Relaxed structures from a DFT study of the gas-phase ligand exchange Ti(CH3)Cl3 + AlH(CH3)2 → TiHCl3 + Al(CH3)3

They can include metastable forms and fragments. Learned potentials proposed many of the starting structures.

The reactants' complex (1 Al, 3 C, 3 Cl, 10 H and 1 Ti atoms, singlet), relaxed in ωB97X-D3(BJ):
18
pbc="F F F"
Ti 0.718 -1.049 1.463
C 1.717 -2.067 -0.004
H 1.046 -2.518 -0.75
H 2.194 -2.86 0.602
H 2.488 -1.459 -0.499
Cl -0.728 0.823 2.064
Cl -0.562 -2.67 2.166
Cl 2.436 -0.505 2.695
Al -0.725 0.974 -0.184
C 0.221 2.571 -0.759
H -0.399 3.472 -0.616
H 0.482 2.525 -1.83
H 1.155 2.72 -0.193
C -2.361 0.203 -0.898
H -3.217 0.885 -0.761
H -2.278 0 -1.98
H -2.614 -0.746 -0.398
H 0.426 -0.3 -0.118
